crystal & space group & case & method & remark & result \\
\hline
GaAl$_{4}$N$_{2}$As$_{3}$ & I$\bar{4}$m2, #119 & - & vdW-DF2 & doubtful: it includes the strain energy of another functional's geometry & formation energy -0.6 eV atom⁻¹ \\
LaSH & P63/mmc & - & DFT (PBEsol) & - & Debye temperature (elastic) 411.5 K \\
TiVW$_{6}$ & P4/mmm, #123 & - & AM05 & doubtful: the average over energy may be far from the value at the Fermi level itself, and can even change the other way & N(E) within ~0.2 eV of E$_{F}$ 0.568 states/eV per atom \\
15R-SiC & R3m, #160 & at 5 GPa & r2SCAN meta-GGA & - & volumetric strain -2.086 % \\
SrNiRuGe$_{2}$ & F222, #22 & - & vdW-DF-cx & - & N(E) within ~0.4 eV of E$_{F}$ 0.450 states/eV per atom \\
ScTa$_{5}$ & P$\bar{6}$2m, #189 & - & LAK & - & volume 20 Å³/atom \\
HfV$_{3}$P$_{2}$ & I4mm, #107 & -1.5% biaxial strain in the (110) plane & HISS & - & N(E) within ~0.2 eV of E$_{F}$ 0.398 states/eV per atom; strain energy 10.54 meV per atom; ⟨σ$_{∥}$⟩ (tension positive) -8.551 GPa \\
chalcopyrite CdGeP$_{2}$ & - & -3% biaxial strain in the (110) plane, other dimensions held & DFT (PBEsol) & without LO-TO splitting & highest phonon wavenumber at q = 0 (without LO–TO splitting) 412 cm⁻¹ \\
Zr$_{3}$S$_{2}$Se$_{4}$ & P$\bar{3}$m1, #164 & - & rVV10 & - & lowest ω$_{opt}$(Γ) (< 0 if imaginary) 21.58 cm⁻¹ \\
In3Ga2P4Sb & R3m & +0.8% biaxial strain in the (0001) plane & DFT (PBEsol) & - & volume 25 Å³/atom \\
YHfCu & P4/nmm, #129 & - & HSE06 hybrid DFT & - & calculated band gap E$_{g}$ 0.0 eV \\
Ag$_{2}$TeI$_{4}$ & I4/m, #87 & - & HSE06 hybrid DFT & - & lowest ω$_{opt}$(Γ) (< 0 if imaginary) 31.01 cm⁻¹ \\